Calculated properties

At the transition-state theory on r²SCAN+rVV10 level, the reaction [C2H2N3]* + Hf(NMe2)4 → NMe2* + [C2H2N3]Hf(NMe2)3 (Hf(NMe2)4 = tetrakis(dimethylamido)hafnium) at a full inhibitor layer of 1,2,4-triazole (bound by triazole + NH2* → C2H2N3* + NH3; 3.4 per nm²) on amorphous Si3N4 with surface densities of 4.3 NH2 and 4.3 NH per nm² (1.16 nm² slab cell, gas phase at 10 Pa) (remark: not checked against measurements; its edge-sharing tetrahedra may be unusually reactive; one patch of a glass that a learned potential made; the slab has a lower form; with estimated vibrations) shows a log10 of the net rate per site in s⁻¹, ignoring competing reactions (150 °C) of -14.3, a log10 of the net rate per site in s⁻¹, ignoring competing reactions (250 °C) of -12.9 and a log10 of the net rate per site in s⁻¹, ignoring competing reactions (350 °C) of -11.8.

According to PBEsol on rescaled r²SCAN geometries, a freestanding 3 nm thick membrane with (101) surface orientation, made of CuAl2 (space group I4/mcm) (48 atomic layers, Al termination top and bottom, bulk-truncated d12(Al–Cu) = 0.34 Å) (remark: not checked against measurements) has an excess energy over the bulk crystal (0 K) of 0.079 eV/atom and an excess energy per nominal surface area (0 K) of 1.32 J/m².

According to DFT-r2SCAN, a Zn atom (neighbours O at 1.92, 1.99 and 2.02 Å; H at 1.64 Å; nearest metal Zn at 2.90 Å; 1.64 Å from the defect) at interstitial H (charge -1; as H on metal; nearest metals Zn at 1.6 Å, Zn at 1.7 Å, Zn at 2.9 Å, Ga at 3.0 Å and Zn at 3.2 Å) in amorphous gallium-zinc oxide (1:2 Ga:Zn) (remark: not checked against measurements; a learned potential made the glass; usually not the lowest form at this charge; without the cell's charged background, about 0.2 eV higher per unit of positive charge; with the core hole its sign may differ) has an initial-state Zn 1s binding-energy shift (relative to its element's mean in the defect-free film) of 0.63 eV and an initial-state Zn 1s binding-energy shift (relative to the same atom without the defect) of 0.48 eV.

According to optB88-vdW//r²SCAN+rVV10, the reaction [C4H9S]* + TaCl5 → Cl* + [C4H9S]TaCl4 at a full inhibitor layer of butanethiol (bound by BuSH → C4H9S* + ½ H2; 5.9 per nm²) on pristine Mo(110) (simulation cell cross-section 1.54 nm²) (remark: not checked against measurements; an inhibitor lifts off the surface, over an unknown barrier; includes a rearrangement of the surface; the top may be a constrained point on the way into the layer) has a transition-state energy (relative to the separated reactants) of 1.23 eV.

At the DFT-r2SCAN level, a Zn atom (bonded to 4 O; 3.24 Å from the defect) at interstitial H (charge -1; as a hydroxyl; nearest metals Zn at 2.4 Å, Zn at 2.4 Å, Zn at 2.5 Å, In at 2.7 Å and Ga at 2.8 Å) in amorphous InGaZnO4 (remark: not checked against measurements; a learned potential made the glass; metals trap two of the electrons, and in HSE06 such forms are almost never as stable as charge +1; includes a lasting rearrangement of the glass; without the cell's charged background, about 0.2 eV higher per unit of positive charge; with the core hole its sign may differ) shows an initial-state Zn 1s binding-energy shift (relative to its element's mean in the defect-free film) of -0.19 eV and an initial-state Zn 1s binding-energy shift (relative to the same atom without the defect) of 0.24 eV.

According to CCSD(T)//ωB97X-D3(BJ), the gas-phase dissociation AlMe(NH2)2 → AlMe(NH2) + NH2 (remark: not checked against measurements) has a bond dissociation energy at 0 K of 4.63 eV.

According to a collision-limit estimate on r²SCAN-D4//PBE0-D3(BJ), the gas-phase reaction [Sn(OH)2]2 → 2 Sn(OH)2 (remark: not checked against measurements) has a log10 of an upper bound on the high-pressure rate constant in s⁻¹ (200 °C) of 1.3, a log10 of an upper bound on the high-pressure rate constant in s⁻¹ (300 °C) of 4.3 and a log10 of an upper bound on the high-pressure rate constant in s⁻¹ (400 °C) of 6.4.

According to ωB97X-D3(BJ), gaseous SiI(OMe)⁺ (doublet, cation of: iodo(methoxo)silicon) has a Hirshfeld charge on the Si atom of 0.63 e, a Hirshfeld charge on the I atom of 0.27 e, a Hirshfeld charge on the methoxo ligand of 0.10 e, a Hirshfeld spin population on the Si atom of 0.60, a Hirshfeld spin population on the I atom of 0.28 and a Hirshfeld spin population on the methoxo ligand of 0.12.

According to DFT-HSE06, interstitial vanadium (V, which isn't a vacancy) in diamond cubic Si (space group Fd-3m) (charge +2, spin 3/2, about Td symmetry, nucleus: Si with 4 Si at 2.35 to 2.36 Å, 5.96 Å from the atom with the most spin, mean of 12 alike) (remark: the isotropic part lacks core polarization) has a principal ²⁹Si hyperfine value (smallest in size) of -0.79 MHz, a principal ²⁹Si hyperfine value (middle in size) of -0.81 MHz and a principal ²⁹Si hyperfine value (largest in size) of -1.24 MHz.

At the HSE06 on r²SCAN geometries level, an O atom (bonded to 1 In, 1 Ga and 2 Zn; 2.98 Å from the defect) at an O vacancy (charge 0; the missing O was bonded to 1 In, 1 Ga and 1 Zn; nearest metals In at 1.9 Å, Zn at 2.0 Å, Ga at 2.0 Å, Zn at 3.2 Å and Zn at 3.3 Å) in amorphous indium gallium zinc oxide with an atomic ratio of In:Ga:Zn = 1:1:4 (remark: such values missed their lab check; a learned potential made the glass; it may ionize in a larger cell) shows a quadrupole coupling C_Q of ¹⁷O of 2.29 MHz.

At the harmonic transition-state theory on RPBE//rev-vdW-DF2 level, the reaction Ru(C6H6)(chd)* → Ru(C6H6)* + chd* on Ru(0001) precovered with 7.5 NH per nm² (1.59 nm² cell, chd: 1,3-cyclohexadiene) (remark: DFT didn't follow the whole path; may be too fast, as any rise to the separated fragments isn't counted) shows a log10 of the reaction probability per collision from the gas (300 °C, if the layer doesn't block it) of -31.7.

At the scalar-relativistic r²SCAN level, the nitrogen–lutetium neutral-atom pair in isolation (lowest electronic state found, classical scattering, repulsive part of the potential, vs. center-of-mass energy) (remark: not checked against measurements) shows a momentum-transfer cross section (at 100 eV) of 2.59 Å², a momentum-transfer cross section (at 300 eV) of 1.62 Å², a momentum-transfer cross section (at 1000 eV) of 0.833 Å² and a momentum-transfer cross section (at 3000 eV) of 0.399 Å².

At the LAK on r²SCAN geometries level, an O atom (bonded to 4 In; 3.19 Å from the defect) at an O vacancy holding one H (charge -1; as H on metal; the missing O was bonded to 1 In and 2 Ga; nearest metals Ga at 1.8 Å, In at 2.0 Å, Ga at 2.7 Å, Ga at 3.0 Å and Ga at 3.5 Å) in amorphous indium-gallium oxide (3:1 In:Ga) (remark: such values missed their lab check; a learned potential made the glass; it may ionize in a larger cell; metals trap two of the electrons, and in HSE06 such forms are almost never as stable as charge +1) shows a quadrupole coupling C_Q of ¹⁷O of -3.00 MHz.

According to DFT-r2SCAN, an O atom (bonded to 1 Ga and 2 Zn; 3.00 Å from the defect) at interstitial H (charge -1; as a hydroxyl; nearest metals Zn at 2.5 Å, Zn at 2.6 Å, Zn at 2.7 Å, Zn at 3.0 Å and Zn at 3.0 Å) in amorphous Ga-Zn oxide (Ga:Zn = 1:5) (remark: not checked against measurements; a learned potential made the glass; it may ionize in a larger cell; metals trap two of the electrons, and in HSE06 such forms are almost never as stable as charge +1; without the cell's charged background, about 0.2 eV higher per unit of positive charge; with the core hole its sign may differ) has an initial-state O 1s binding-energy shift (relative to its element's mean in the defect-free film) of -0.47 eV and an initial-state O 1s binding-energy shift (relative to the same atom without the defect) of -0.02 eV.

According to PBEsol on rescaled r²SCAN geometries, a freestanding 0.64 nm thick membrane with (100) surface orientation, made of Mo2N (space group I4_1/amd) (3 monolayers) has a density of states at the Fermi level of 0.860 states/(eV atom).

According to r²SCAN+rVV10//rev-vdW-DF2, atomic N adsorbed on Ni/Si-terminated NiSi(010) (axes b < a < c) (remark: the same calculation in rev-vdW-DF2 missed its lab check) has a formation energy (against NH3(g) and H2(g)) of -0.21 eV.